DFT results

ScInAlN3 [P3m1], neutral scandium-on-indium antisite defect (Sc_In) (site 1 of 2), vs. pure elements, 36 atoms/cell by PBEsol → E_form -3.65 eV
TeSe2 [C2/m], 2D slab, 1L by rVV10 → hole effective mass (harmonic mean over directions) 0.574 m0
Fe6Si [R-3m] by r²SCAN+rVV10 → average DOS within approximately ±0.4 eV of the Fermi level 0.580 states/eV per atom, spin polarization near the Fermi level -35.81 %, largest on-site spin moment 2.703 μ_B
Ti2Nb3N5 [C2/m], (001) surface, 19.4 Å film by r²SCAN → workfunction 3.16 eV
barium cobalt tantalate [P-3m1], zirconium-on-tantalum substitution (Zr_Ta), on 1 of 4 sublattice sites by r²SCAN → calculated width of the largest electronic gap close to EF 1.020 eV, calculated gap between the highest occupied and lowest unoccupied levels 0.000 eV
Hf3SSe2Te3 [R3], 2D slab, 2-layer by r²SCAN+D3(BJ) → VBM depth below vacuum 4.89 eV
Cd5STe4 [Cm], phosphorus-on-tellurium substitution (P_Te) (site 4 of 4), on 1 of 12 sublattice sites by r²SCAN → ΔE_sub 1.72 eV
RbKAuSb [Ama2], neutral interstitial hydrogen atom (H_i), supercell size: 32 atoms by PBE0 → calculated gap between the highest occupied and lowest unoccupied levels 1.179 eV, M_tot per cell 1 μ_B, largest on-site spin moment 0.150 μ_B